DFT results

* Al_Zn defect near the interface between amorphous Al2O3 and the amorphous InGaZn4O7 beneath it, 3.8 Å into the amorphous InGaZn4O7 from interface 2, at a site bonded to 5 O: r²SCAN (remark: one site in one model; shallow levels aren't counted) thermodynamically stable charge state for all Fermi levels in the gap of amorphous InGaZn4O7 1 e